{"compound": "Pd2Au2MoTe5", "space_group": "P1", "method": "r2SCAN+rVV10", "density [g/cm3]": 9.57, "energy relative to competing phases [meV/atom]": 51, "E_coh per atom [eV/atom]": 3.72, "density of states at the Fermi level [per eV per atom]": 0.27}
{"compound": "Ba2LaPaO6", "space_group": "Fm-3m", "method": "derived from the RPA on the volume (on r2SCAN's orbitals)", "RPA mass density [g/cm3]": 6.64}
{"compound": "Sc2Be3C3(10-12) surface", "space_group": "P63/mmc", "method": "r2SCAN", "E_vac − EF [eV]": 3.19}
{"compound": "Ti2NiB3", "space_group": "Pmmm", "method": "r2SCAN", "G [GPa]": 175, "modulus of elasticity in tension [GPa]": 421}
{"compound": "Fe3PS6", "space_group": "Cm", "method": "r2SCAN+rVV10", "bulk modulus K [GPa]": 25}
{"compound": "Mo2Si2O7", "space_group": "C2/m", "method": "r2SCAN+U", "G [GPa]": 73, "modulus of elasticity in tension [GPa]": 193}
{"compound": "ZrNbMoS5", "space_group": "P3", "method": "r2SCAN+rVV10", "volume [Å3/atom]": 19.3}
{"compound": "Pt3S2", "space_group": "P-3m1", "method": "r2SCAN+rVV10", "formation energy from the elements [eV/atom]": -0.12}